Simulation summary

When the V_N–Hf_Al complex in w-AlN (charge -1, spin 1/2, about C1 symmetry, nucleus: Al with 4 N at 1.87 to 1.90 Å, 5.28 Å from the atom with the most spin) is calculated with HSE (remark: the isotropic part lacks core polarization), the a_iso(²⁷Al) is 26.9 MHz and the axial part b of the aluminum-27 hyperfine interaction (A∥ = A_iso + 2b) is 1.93 MHz.
We ran PBEsol on HSE06 geometries on the Zr_Al–Zr_Al complex in sapphire (Al2O3) (charge -1, spin 1/2, about Ci symmetry, nucleus: Al with 6 O at 1.83 to 2.11 Å, 2.77 Å from the atom with the most spin, mean of 2 alike) (remark: the isotropic part lacks core polarization) and found that its a_iso(²⁷Al) is 5.96 MHz and its axial part b of the aluminum-27 hyperfine interaction (A∥ = A_iso + 2b) is 0.74 MHz.